Computed values

With TASK, we obtain for a-HfO2/a-In2O3 interface with a nearby oxygen vacancy (6.5 Å deep in the a-In2O3 layer measured from interface 2, bonded to 4 In) (remark: one site in one model; the glass itself may hold the carrier; not converged with the cell's size; a lower structure may be missing; the same calculation in HSE06 missed its lab check) a trap energy E_T − E_V for the +2/0 transition, with respect to the a-In2O3 valence band of 1.79 eV.